Computed values

crystal; symmetry; system; lab value; method; remark; result
nitratine (NaNO3); R-3c; -; density = 2.3 g/cm³ (298 K), a = 5.07, c = 16.829 Å (soda niter (calcite type), 298 K, X-ray diffraction); HSE06; -; "density 2.222 g/cm³; mean distance to the nearest neighbour 1.477 Å; lattice constant a 5.099 Å; lattice constant c 16.92 Å; mean distance from the Na site to its 6 nearest neighbours 2.423 Å"
CdHgZnSe3; #9; -; -; PBEsol+D3(BJ); doubtful: it includes the strain energy of another functional's geometry; energy of formation -0.4 eV/atom
Sr2CuZn; #160; -; -; r2SCAN; -; "resistivity from phonons at 300 K (in the basal plane) 15.96 μΩ cm; resistivity from phonons at 300 K (along c) 15.38 μΩ cm; electron-phonon coupling constant λ 0.264; electrons' mean free path at 300 K 11.05 nm"
CdZn2HgSe3Te; #8; -; -; WC; -; energy of mixing from CdZn3Se3Te and CdHg3Se3Te in the Cm structure 2.891 meV/atom
K2AuAs; #63; -; -; HSE06; -; computed band gap 1.5 eV
TiNbAl; Imm2; -; -; HISS; -; computed band gap 0.0 eV
CsZnAgSe2; Cmme; -; -; PBEsol; -; bulk modulus 21 GPa
YCuP; #189; at the lattice parameters of YRuP; -; MS-PBEl; -; computed band gap 0.0 eV
Hf3TiRh4As4; P-43m; -; -; PBEsol; -; energy of formation -0.9 eV/atom
RbLiGa2S4; #82; -; -; GLLB-SC; -; computed band gap 4.5 eV
BaCaGe2O6; #225; -; -; rigid-ion Morse (force field); -; lowest optical phonon at the zone centre (negative if imaginary) 136.3 cm⁻¹
Ba2AlTaO6 (barium aluminum tantalate); #225; -; -; r2SCAN+rVV10; -; mean electron mass 0.91 m_e